reaction in which solvent water hydrolyzes the Ta–N bond of a TaO(OH)₂-NHTaO(OH)₂ cluster mimicking an oxidized tantalum nitride surface, 3 further explicit waters, in pure water, hydrolysis | LC-ωPBE-D3(BJ)/SMD//B3LYP-D4 (remark: this method missed its lab check; the metal has fewer neighbors than in many solids, so may react far more easily than its film; the metal may hold too few waters; ωB97M-V's barriers on metals are below measured ones; forms with a further bridge, which can be much lower, were left out) | effective activation Gibbs energy at 25 °C (maximum rise above the lowest preceding minimum, reactants included) 47.1 kJ/mol | per-bond log10 TST rate (rate in s⁻¹) in water alone at T = 25 °C 4.5
V_O defect in the interface region of a-HfO₂ on a-InGaZnO₄, 1.5 Å into the amorphous HfO2 from interface 2, total charge +2, reaction: among the atoms of H in the O vacancy + H on a nearby anion, a step that breaks Hf-O, Hf-O, Hf-O and O-H and forms Hf-O, Hf-O and O-H | HSE06 (remark: one path at one site in one model; not checked against measurements) | energy difference between final and initial states, E_f − E_i 0.03 eV
HfO2 on In-terminated InAs(001), O atom (bonded to 4 Hf at 2.11 to 2.24 Å; 3.3 Å into the amorphous HfO2 from the interface) in a stack | HSE06 (remark: one small model of the interface) | oxygen partial atomic charge (IAO scheme, ground state) -0.78 e
single-silanol-terminated (101) surface of α-cristobalite SiO₂ with a hydroxyl density of 4.9 nm⁻², etch step (*O)Si(OH)3 + H3PO4(g) → *OH + Si(OH)3(OPO(OH)2)(g) (H3PO4 breaking the last Si-O back bond; once the site has reacted with 2 H2O), 1.63 nm² cell | HSE06-D3(BJ)//r2SCAN+rVV10 with a CCSD(T) cluster correction (remark: r2SCAN+rVV10 missed its lab check on barriers) | energy barrier from the adsorbed reactants to the transition state 2.00 eV | ΔE‡ measured from the separated reactants 0.66 eV
amorphous Al₂O₃ surface with an OH density of 7.2 nm⁻², reaction O-H* + MoOCl4 → O-MoOCl3* + HCl at a full inhibitor layer of acetic acid (bound by AcOH + OH* → C2H3O2* + H2O; 5.4 per nm²), less one molecule per cell,, 1.11 nm² cell | rev-vdW-DF2//r2SCAN+rVV10 (remark: not checked against measurements; a surface atom is drawn up, over an unknown barrier; one patch of a glass that a learned potential made; the reference layer relaxed to a lower form; the slab has a lower form) | energy of the adsorbed products relative to the separated reactants 0.68 eV | ΔE, separated reactants → separated products 0.81 eV
TiC (titanium carbide) in Fm3̄m, no. 225, Ni at the C position | r2SCAN (remark: not checked against measurements) | E_sol(Ni), μ_Ni = E_bulk(Ni), μ_C = E(diamond) 3.71 eV
SiHCl_ads on iridium (111) | r2SCAN+rVV10//rev-vdW-DF2 (remark: the same calculation in rev-vdW-DF2 missed its lab check) | formation energy E_f with respect to gaseous SiH₄, HCl and H₂ -3.15 eV
amorphous HfO2 with 6.7 OH per nm², reaction O-H* + Ru(EtCp)2 → O-Ru(EtCp)* + EtCpH (Ru(EtCp)2 = bis(ethylcyclopentadienyl)ruthenium) at a full inhibitor layer of aniline (bound by aniline + OH* → C6H6N* + H2O; 4.2 per nm²), less one molecule per cell,, 1.19 nm² cell, gas at 10 Pa | transition-state theory on HSE06-D3(BJ)//r2SCAN+rVV10 (remark: not checked against measurements; no saddle was found; one patch of a glass that a learned potential made; the products lie above the transition state; with estimated vibrations) | log10 of the net rate per site in s⁻¹ at 150 °C, ignoring competing reactions -15.3 | log10 of the net rate per site in s⁻¹ at 250 °C, ignoring competing reactions -12.1 | log10 of the net rate per site in s⁻¹ at 350 °C, ignoring competing reactions -10.3
amorphous In₂O₃, In atom (neighbours O at 2.08, 2.13, 2.31, 2.40 and 2.61 Å; H at 1.81 Å; nearest metal In at 3.22 Å; 1.81 Å from the defect) at an O vacancy holding one H (charge +1; as H on metal; the missing O was bonded to 3 In; nearest metals In at 1.9 Å, In at 2.3 Å, In at 2.4 Å, In at 3.4 Å and In at 4.0 Å) | r2SCAN ΔSCF (remark: not checked against measurements; a learned potential made the glass; without the cell's charged background, about 0.2 eV higher per unit of positive charge) | indium 3d core-level binding energy minus its mean value in the film without defects 0.45 eV
monoclinic (P21/c) ZrO2 with Ba on 3.12% of the cation sites and compensating vacancies on 1.56% of the O sites, stress-free, one quasi-random Zr31BaO63 cell | r2SCAN+rVV10 (remark: not checked against measurements) | B_H 159 GPa | G_VRH 89 GPa
reaction Ir(acac)3* → Ir(acac)2* + acac* on Al/Ir-terminated IrAl(110), acac: acetylacetonate | RPBE//rev-vdW-DF2 (remark: this method puts whole depositions too far uphill) | reaction energy with each species adsorbed separately -0.85 eV
substitutional Pt atom in the top layer of Pd(100) | rev-vdW-DF2 | Δz of Pt from the topmost clean-surface atoms (positive outward) -0.07 angstrom | distance of Pt from the ideal lattice position 0.07 angstrom | nearest-neighbor Pt–Pd distance 2.71 angstrom | q_Bader(Pt) -0.19 e | maximum displacement of the host atoms 0.05 angstrom